DFT results

## ZrNiCuAl in No. 187
MACE-MPA-0 (machine-learned potential) results
C44: 62.08 GPa
Poisson's ratio (Voigt–Reuss–Hill average): 0.291
longitudinal acoustic velocity (polycrystalline average): 5.886 km s⁻¹
aggregate shear-wave velocity VS: 3.198 km s⁻¹
θD from elastic constants: 429.2 K

## KGeNO in Pca21, (100) surface, 14.4 Å film
r2SCAN+rVV10 results
EA: 2.21 eV